Compound  Symmetry  Method  Remark  Result
Sr₂SCl₂  #12  HSE06+D3(BJ)  -  shear modulus (Hill average) 14.24 GPa; Young's modulus (Hill average) 36.32 GPa; elastic constant C11 64.71 GPa; elastic constant C12 19.15 GPa; elastic constant C13 16.00 GPa; elastic constant C33 29.47 GPa
MgPdGa  #62  MACE-MPA-0 (machine-learned potential)  doubtful: it relaxed to a cell whose proportions differ from the given one's by over 8%  shear modulus (Hill average) 26.55 GPa; Young's modulus (Hill average) 71.18 GPa; Poisson's ratio (Hill average) 0.340; longitudinal speed of sound in a polycrystal 4.121 km/s; transverse speed of sound in a polycrystal 2.027 km/s; elastic Debye temperature 262.7 K
Pd₂NiAu₃Sn₆  #12  MACE-MPA-0 (machine-learned potential)  -  shear modulus (Hill average) 25.63 GPa; Young's modulus (Hill average) 69.87 GPa; Poisson's ratio (Hill average) 0.363; longitudinal speed of sound in a polycrystal 3.437 km/s; transverse speed of sound in a polycrystal 1.593 km/s; elastic Debye temperature 191.9 K
GaAl₂N₂P  #8  PET-OMAD-S (machine-learned potential)  -  shear modulus (Hill average) 60.92 GPa; Young's modulus (Hill average) 158.2 GPa; Poisson's ratio (Hill average) 0.299; Vickers hardness (empirical estimate) 9.198 GPa; longitudinal speed of sound in a polycrystal 7.570 km/s; transverse speed of sound in a polycrystal 4.054 km/s
ZrPtSe₄  #12  PET-MAD-S 1.6+D3(BJ) (machine-learned potential)  -  shear modulus (Hill average) 14.18 GPa; Young's modulus (Hill average) 37.07 GPa; Poisson's ratio (Hill average) 0.307
ordered CsZn₀.₂₅Cd₀.₇₅As  #121  DFT (PBEsol)  -  shear modulus (Hill average) 14.08 GPa; Young's modulus (Hill average) 34.45 GPa; highest zone-centre vibration of the computed cell 176.1 cm⁻¹; energy of mixing from CsCdAs and CsZnAs in the P4/nmm structure 8.933 meV/atom; Poisson's ratio (Hill average) 0.223; longitudinal speed of sound in a polycrystal 2.630 km/s
ordered Ga₀.₈Al₀.₂As  #8  MACE-MPA-0 (machine-learned potential)  -  shear modulus (Hill average) 33.77 GPa; Young's modulus (Hill average) 87.01 GPa; Poisson's ratio (Hill average) 0.288; Vickers hardness (empirical estimate) 5.100 GPa; longitudinal speed of sound in a polycrystal 4.866 km/s; transverse speed of sound in a polycrystal 2.655 km/s
RhPt₃Pd₃  #148  SevenNet-0 (machine-learned potential)  -  shear modulus (Hill average) 55.18 GPa; Young's modulus (Hill average) 151.6 GPa; elastic constant C11 308.1 GPa; elastic constant C12 164.1 GPa; elastic constant C13 136.0 GPa; elastic constant C33 313.2 GPa
CuNiV₂O₇  #9  MACE-MPA-0 (machine-learned potential)  -  shear modulus (Hill average) 25.33 GPa; Young's modulus (Hill average) 66.60 GPa; highest zone-centre vibration of the computed cell 895.8 cm⁻¹; energy of mixing from Cu2V2O7 and Ni2V2O7 in the C2/c structure 9.812 meV/atom; Poisson's ratio (Hill average) 0.315; longitudinal speed of sound in a polycrystal 5.063 km/s
ScZrFeSi₂  #12  MACE-MPA-0 (machine-learned potential)  -  shear modulus (Hill average) 78.67 GPa; Young's modulus (Hill average) 196.7 GPa; highest zone-centre vibration of the computed cell 401.5 cm⁻¹; Poisson's ratio (Hill average) 0.250; longitudinal speed of sound in a polycrystal 6.765 km/s; transverse speed of sound in a polycrystal 3.905 km/s
ordered ZnGeSb₁.₅P₀.₅  #5  PET-OMat-S (machine-learned potential)  -  shear modulus (Hill average) 28.28 GPa; Young's modulus (Hill average) 71.40 GPa; highest zone-centre vibration of the computed cell 321.5 cm⁻¹; energy of mixing from ZnGeP2 and ZnGeSb2 in the I-42d structure 21.91 meV/atom; Poisson's ratio (Hill average) 0.262; longitudinal speed of sound in a polycrystal 4.125 km/s
InGa4PAs4  R3m  DFT (PBEsol)  -  shear modulus (Hill average) 39.09 GPa; Young's modulus (Hill average) 98.28 GPa; elastic constant C11 124.7 GPa; elastic constant C12 41.12 GPa; elastic constant C13 34.17 GPa; elastic constant C33 139.3 GPa
Rb₃Lu₂ScPo₆  #12  LC-ωPBE  -  shear modulus (Hill average) 18.40 GPa; Young's modulus (Hill average) 45.84 GPa; highest zone-centre vibration of the computed cell 202.7 cm⁻¹; energy of mixing from RbScPo2 and RbLuPo2 in the R-3m structure 2.353 meV/atom; Poisson's ratio (Hill average) 0.246; longitudinal speed of sound in a polycrystal 2.780 km/s
Ta₅Nb  #166  MACE-MPA-0 (machine-learned potential)  -  shear modulus (Hill average) 66.42 GPa; Young's modulus (Hill average) 181.1 GPa; highest zone-centre vibration of the computed cell 210.9 cm⁻¹; energy of mixing from Nb and Ta in the Fd-3m structure -5.498 meV/atom; Poisson's ratio (Hill average) 0.363; longitudinal speed of sound in a polycrystal 4.583 km/s
ordered Hf₁.₅Ti₂.₅Ru  #1  PET-MAD-S 1.6 (machine-learned potential)  -  shear modulus (Hill average) 61.13 GPa; Young's modulus (Hill average) 158.6 GPa; highest zone-centre vibration of the computed cell 273.3 cm⁻¹; energy of mixing from Ti4Ru and Hf4Ru in the I4/m structure 24.44 meV/atom; Poisson's ratio (Hill average) 0.297; longitudinal speed of sound in a polycrystal 4.795 km/s
Ir₂CoPt  #160  MACE-MPA-0 (machine-learned potential)  -  shear modulus (Hill average) 145.3 GPa; Young's modulus (Hill average) 376.1 GPa; elastic constant C11 558.2 GPa; elastic constant C12 221.5 GPa; elastic constant C13 175.6 GPa; elastic constant C33 495.1 GPa